* NbWMo4 (Cmm2): PBEsol+SOC density of states within about 0.2 eV of the Fermi level 0.523 states/eV per atom